Crystal, Symmetry, Case, Functional, Remark, Result
GaN(0001) with 0.75 ML OH and 0.25 ML H₂O together capping every top Ga atom, -, surface N atom (bonded to 4 Ga; 2.5 Å below the surface's top heavy atom; one of 12 alike), r²SCAN on r²SCAN+rVV10 geometries, "the slab has an unscreened polarization field; the surface is metastable, as it has a lower form", "ground-state q_Bader(N) -1.61 e; final-state partial charge on N from Bader analysis, including the charge of the core hole -1.34 e; CLS_max − CLS_min for N 1s over like atoms (initial state) 0.31 eV"
splitting of RuO(OH)* into RuO* and OH* on the RuAl(100) surface with aluminum as the outermost layer, -, -, optB88-vdW//rev-vdW-DF2, the same calculation in rev-vdW-DF2 missed its lab check, forward activation barrier from the adsorbed reactant 0.52 eV
"CsCl-type NiAl(110) + 7.5 O/nm² (random deposition, annealed)", -, "mean value from 2 model surfaces, 93 Å² per periodic surface cell", LAK + Boltzmann transport, the same calculation in r2SCAN missed its lab check on pure metals, "degree of diffuse electron scattering, 1 - p (0 when purely specular) 0.923; direction-averaged (ρ − ρ_bulk)·d per surface of a thick film 12.85 μΩ cm nm; resistivity increase due to surface scattering times film thickness, per surface, for thick films carrying current along [001] 8.67 μΩ cm nm; resistivity increase due to surface scattering times film thickness, per surface, for thick films carrying current along [11̄0] 17.04 μΩ cm nm"
amorphous In-Zn-O with In:Zn = 5:1, -, "In atom (with a share of the trapped electrons; neighbours O at 2.15, 2.17, 2.24, 2.24 and 2.62 Å; nearest metal In at 2.76 Å; 2.96 Å from the defect) at interstitial H (charge -1; as a hydroxyl; nearest metals In at 2.5 Å, In at 2.6 Å, In at 2.6 Å, In at 2.7 Å and In at 3.0 Å)", HSE06 on r²SCAN geometries, "such values missed their lab check, which had only other elements; a learned potential made the glass; it may ionize in a larger cell; metals trap two of the electrons, and in HSE06 such forms are almost never as stable as charge +1; includes a lasting rearrangement of the glass", indium-115 quadrupolar coupling C_Q 292 MHz; quadrupolar asymmetry 0.51
CH2 adsorbed on Sc/Si-terminated ScSi(010) (axes c < a < b), -, -, optB88-vdW//rev-vdW-DF2, the same calculation in rev-vdW-DF2 missed its lab check; the program warned about an electronic state, ΔE_form (ref. CH₄(g) and H₂(g)) 1.10 eV
m-phase HfO₂ (P21/c) with a titanium content of 9.38% of all cations, -, "fully relaxed, single Hf₂₉Ti₃O₆₄ SQS", r2SCAN meta-GGA, not checked against measurements, ΔE vs. Pca2_1 -65.1 meV per formula unit
bare amorphous InGaZnO4, -, "N atom (bonded to 2 H and N, and to Zn of the surface; donating an H bond to O; one of 2 alike) of intact adsorbed N2H4, coverage 0.86 per nm²", PBEsol ΔSCF on r²SCAN+rVV10 geometries, "not checked against measurements; one small patch, and a learned potential made the glass", N 1s core-level shift with respect to N bound to 2 H and another N in gaseous N₂H₄ 1.49 eV
Y₂Zn₁₇, "R3̄m, No. 166", geometry optimized at the r²SCAN level, r2SCAN meta-GGA, -, vF (Fermi-surface average) 7.86 ×10⁵ m/s
reaction AgCl(PH₃)(g) + e⁻ → Ag(PH₃)⁺(g) + Cl(g) + 2e⁻, -, -, PBE0-D3(BJ)//ωB97X-D3(BJ), not checked against measurements, thermochemical threshold at 0 K 10.11 eV
gas-phase dissociation IrCp(CO)(N2) → IrCp(CO) + N2, -, -, B2GP-PLYP-D3(BJ)//ωB97X-D3(BJ), not checked against measurements; a ground state's spin is unsure, BDE at 0 K 1.65 eV
non-resonant production of the Bi⁺/Br⁻ ion pair by electron impact on gaseous BiBr, -, -, B2GP-PLYP-D3(BJ)//ωB97X-D3(BJ), not checked against measurements; an atom's spin-orbit lowering may be too small, thermochemical threshold at 0 K 6.65 eV
Ti₂CN, "I4₁/amd, No. 141", "Co substituting for C, alloy with an ordered atomic arrangement", r2SCAN meta-GGA, -, Co Bader charge -1.23 e; magnetic moment on the Co atom 0.0 Bohr magnetons; relaxation volume 7.0 Å3; minimum Co-Ti distance 2.23 Å
*CHCHCHCHCCHC + *O → *CCHCHCHCCHC + *OH on Ni(111), -, -, harmonic transition-state theory on optB88-vdW//rev-vdW-DF2, the same calculation in rev-vdW-DF2 missed its lab check on barriers, "lg(kf/s⁻¹) at 200 °C, site-normalised, unit coverages 1.4; lg(kf/s⁻¹) at 300 °C, site-normalised, unit coverages 3.5; lg(kf/s⁻¹) at 400 °C, site-normalised, unit coverages 5.0; common logarithm of the rate constant of the back reaction in s⁻¹ per site, at 300 °C and unit coverages 4.0"
"N-substituted SrTiO₃ perovskite (2 N replacing O, 1 O vacancy, 4-f.u. cell)", -, "lowest-energy configuration found, zero stress, space group P1", HSE06 on r²SCAN+rVV10 geometries, not checked against measurements, theoretical VBM–CBM gap 2.9 eV
hcp cobalt metal, -, "Mn-vacancy complex (V_Co–Mn_Co), ground-state configuration along the migration path", RPBE, -, local magnetic moment on the solute atom -3.1 Bohr magnetons; defect-induced change in total magnetic moment -7.4 Bohr magnetons
polar orthorhombic (Pca21) ZrO2 with Sb on 6.25% of the cation sites and compensating vacancies on 1.56% of the O sites, -, "stress-free, one quasi-random Zr30Sb2O63 cell, uniform polarization reversal with oxygen crossing the cation planes, through Pbcm", DFT-LDA, not checked against measurements, "ferroelectric switching energy barrier 128.8 meV per formula unit; energy of the switched state referenced to the as-built state, dopants staying on the same sites 0.3 meV per formula unit; ferroelectric polarization Ps along c, half of the total reversal 2P_s 67.8 μC/cm²"
gas-phase reaction MoF3(OH)2 → MoF3(OH) + OH, -, -, a collision-limit estimate on ωB97M-V//PBE0-D3(BJ), not checked against measurements, log10 of an upper bound on the high-pressure rate constant in s⁻¹ at 200 °C -17.6; log10 of an upper bound on the high-pressure rate constant in s⁻¹ at 300 °C -11.2; log10 of an upper bound on the high-pressure rate constant in s⁻¹ at 400 °C -6.8
vitreous Al₂SiO₅, -, "reaction Si-O + H2O → Si-OH + H-O of one molecule with one Si-O bond, for cleavage of one 1.61 Å bond chosen for its low final-state energy, with attack on Si bound to 4 O and the leaving O bridging 1 Si and 1 Al at 113°", r²SCAN on r²SCAN+rVV10 geometries, the same calculation in r2SCAN+rVV10 missed its lab check on reaction energies; a learned potential made the glass; other bonds change too; the search is unsure in glasses with a metal, ΔEr with respect to the isolated gas molecule and the empty glass host (exothermic if < 0) -0.87 eV
Al(Me-amd) adsorbed on Ir(111), -, "Me-amd: N,N'-dimethylacetamidinate", rev-vdW-DF2, -, Bader charge on the adsorbate (net) 1.39 e; adsorption-induced work function shift Δφ for a surface area of 1.03 nm² per adsorbate -1.71 eV; highest harmonic vibrational frequency of the adsorbate 3054 1/cm
La₂Sn₅, "Cmmm, No. 65", "r2SCAN-relaxed structure, a < c < b", r²SCAN with spin–orbit coupling, -, "a-axis ρ₀λ figure of merit in the constant-mean-free-path approximation 24.5 ×10⁻¹⁶ Ω m²; resistivity–mean free path product for transport along b, constant-λ approximation 50.0 ×10⁻¹⁶ Ω m²; ρ₀λ product along c (constant mean free path approximation) 27.2 ×10⁻¹⁶ Ω m²; product of bulk resistivity and electron mean free path ρ0λ (constant λ, conductivity averaged over directions) 30.7 ×10⁻¹⁶ Ω m²"
the reaction CHCHC* → CCHC* + H* on Rh(211), -, -, optB88-vdW//rev-vdW-DF2, not checked against measurements, ΔE of reaction with adsorbates at infinite separation 0.46 eV
CCHCCHO adsorbed on the Ru(101̄5) surface, -, -, rev-vdW-DF2, -, Bader charge on the adsorbate (net) -1.21 e; adsorption-induced work function shift Δφ for a surface area of 1.35 nm² per adsorbate -0.14 eV; highest harmonic vibrational frequency of the adsorbate 2986 1/cm
"model SiOCH: methylated a-SiO₂, 2.8 Si-CH₃ nm⁻², 1.4 OH nm⁻²", -, "reaction OH* + FC6H4NH2 → C6H5FN* + H2O, lateral cell area 1.45 nm², under 10 Pa of gas", transition-state theory on rev-vdW-DF2//r²SCAN+rVV10, this method missed its lab check on sticking probabilities; one patch of a glass that a learned potential made; the slab may have a lower form; with estimated vibrations, Arrhenius activation energy of the surface reaction starting from the adsorbed state at 250 °C 1.71 eV; base-10 logarithm of the unimolecular rate constant from the adsorbed state in s⁻¹ at 250 °C -4.5; base-10 logarithm of the reverse rate coefficient in s⁻¹ at 250 °C 2.9; log10 of the reaction probability per surface collision at 250 °C -14.6
H-Si(110) surface with each top Si atom singly terminated, -, "etch step (*Si)(*SiH)2SiH + HF(g) → (*Si)(*SiH)2SiF + H2(g) (HF replacing H), computational cell spanning 1.25 nm² in the surface plane", HSE06-D3(BJ)//r²SCAN+rVV10, "its k-points omit Γ, so the gap may be too wide", vacuum-referenced energy of the slab's lowest unoccupied state after reaction and desorption of any volatile product -3.18 eV
Y₂Rh₃Sn₅, "Cmc2₁, No. 36", "r2SCAN-relaxed structure, a < c < b", PBEsol + Boltzmann transport with a constant mean free path, not checked against measurements, "orbital contribution to the transverse MR ratio (3-axis avg., B·λ = 100 T·nm) 3.8 %; orbital contribution to the transverse MR ratio (3-axis avg., B·λ = 1000 T·nm) 85 %; orbital LMR at B × MFP = 100 T nm (mean of three axes) 1.5 %; orbital LMR at B × MFP = 1000 T nm (mean of three axes) 25 %"
"wurtzite Al₀.₆₇Sc₀.₃₃N alloyed with Ca and Hf at 8.33% and 8.33% of the cation sites, respectively", -, "zero stress, single Al₂₄Sc₁₆Hf₄Ca₄N₄₈ SQS, monodomain state", r²SCAN+rVV10, functionals disagree widely, clamped-ion contribution to the piezoelectric constant e33 -0.44 C/m2; internal-strain part of the piezoelectric stress constant e33 3.65 C/m2
"Hf₀.₅Zr₀.₅O₂:Ca (Pca2₁, 3.12% cation-site substitution, 1.56% of O sites vacant for charge balance)", -, "0% biaxially strained (111) film, disorder represented by a single Zr₁₆Hf₁₅CaO₆₃ SQS, concerted polarization flip via Pbcm as the oxygens pass between cations from one side of their plane to the other", DFT (PBEsol), not checked against measurements, "ferroelectric switching energy barrier 152.7 meV per formula unit; energy of the switched state referenced to the as-built state, dopants staying on the same sites 0.7 meV per formula unit; ferroelectric polarization Ps along c, half of the total reversal 2P_s 65.7 μC/cm²"
the aqueous reaction H8F2O5Si5 (SMILES F[Si]1(F)O[SiH2]O[SiH2]O[SiH2]O[SiH2]O1) + H3PO4 → SiF2(OP(O)(OH)2)(OSiH2OSiH2OSiH2OSiH2OH), -, "undissociated molecules at 1 mol/L in pure water, no explicit solvent", PBE0-D3(BJ)/SMD//B3LYP-D4, checked against only a few measurements, reaction Gibbs energy ΔrG at 25 °C 33.3 kJ mol⁻¹
gas-phase dissociative electron attachment e⁻ + Si(vinyl)4 → Si(vinyl)3 + C2H3⁻, -, -, ωB97M-V//ωB97X-D3(BJ), not checked against measurements, thermochemical threshold at 0 K 3.46 eV
gas-phase dissociative electron attachment e⁻ + Si(OtBu)3 → Si(OtBu)2 + OtBu⁻, -, -, r²SCAN-D4//ωB97X-D3(BJ), not checked against measurements, thermochemical threshold at 0 K 1.38 eV
zinc-blende carborundum, -, "Cu in an interstitial position, q = +1, defect density 1×10²⁰ cm⁻³, without phonon-carrier scattering", r²SCAN + T-matrix and Boltzmann transport, this method missed its lab check on dopants that give free carriers; the defect's scattering is probably a little low; may not be converged in the phonon mesh, κ_lat at 300 K with boundary scattering (L = 20 nm) 30.5 W/(m K); κ_lat at 300 K with boundary scattering (L = 100 nm) 67.7 W/(m K); κ_lat at 300 K with boundary scattering (L = 1000 nm) 111 W/(m K)
gas-phase dissociation SnMe3(OCH2CF3) → SnMe2(OCH2CF3) + CH3, -, -, PBE0-D3(BJ)//ωB97X-D3(BJ), not checked against measurements, BDE at 0 K 2.86 eV